Computed values

Formula  Space group  System  Theory  Formation energy per atom [eV/atom]
Li2InGaTe4  I-4  -  r2SCAN  -0.76
Bi2CaSe2S2  No. 166  -  HSE06+D3  -0.99
Hg2Cu2ZrMg3  No. 99  -  r2SCAN  -0.16
W3Fe2O12  No. 6  -  r²SCAN+U  -1.97
CoMgGe  No. 129  -  PBE  -0.28
SiB2P2  I-4  -  r2SCAN  -0.28
Al4MgY  No. 186  -  r2SCAN  -0.28
Y2KSbSe2  No. 164  -  r2SCAN  -1.82
Ba3CoC3N3  No. 176  -  r2SCAN  -0.73
Be2Os  No. 189  without spin polarization  PBE  0.10
CaMgTe2O6  No. 146  -  PBE  -1.79
Ba2CdS3  Pnma  -  r2SCAN  -1.91
CrCoLiO3  No. 12  -  r²SCAN+U  -2.00
U2Ce3O10  No. 166  -  r²SCAN+U  -3.74
Zn2TeCl2  No. 119  -  r²SCAN+D4  -0.99
Nb5Gd2Ca3N10  No. 166  -  r2SCAN  -1.42